First-principles data

NiAs2O6 (space group P-31m), neutral O vacancy by r²SCAN → change in total supercell magnetisation on introducing a vacancy 0.00 μ_B
CaO3 (space group Aea2) by r²SCAN → energy of the self-trapped hole level above the valence band maximum 1.96 eV, hole self-trapping energy 0.721 eV
γ-WFe2O6 by r2SCAN+U+rVV10 → elastic shear modulus 87 GPa, E 229 GPa
Os5W11Ta16 (space group Im-3m, cubic) by r²SCAN → bulk modulus K 277 GPa
NiHg2TeO6 (space group R-3, rhombohedral) by r²SCAN → maximum local magnetic moment 1.67 μ_B, saturation magnetisation μ_0M_s 0.00 T, energy of the lowest non-ferromagnetic order relative to the ferromagnetic state -11 meV per magnetic atom
CdSiP2 (space group I-42d) by HSE06 → valence band complexity factor Nv*K* from HSE06 1.0, smallest eigenvalue of the HSE06 hole effective mass tensor 0.31 mₑ, maximum effective mass of holes over all directions with the HSE06 hybrid functional 0.55 mₑ, smallest HSE06-calculated vertical energy distance from the hole band to the next band near the VB edge 0.20 eV, assured hole complexity factor calculated with the HSE06 hybrid functional 0.8, assured valence-band density of states effective mass at the HSE06 level 0.42 mₑ
Zn3SeS2(01-13) surface (space group P3m1, trigonal) by r2SCAN+rVV10 → specific surface energy 0.71 J/m^2
Zn8Ge8Sb15O (space group C2, monoclinic) by HSEsol → ρ_calc 5.77 g/cm^3, decomposition energy (negative if stable) 112 meV atom⁻¹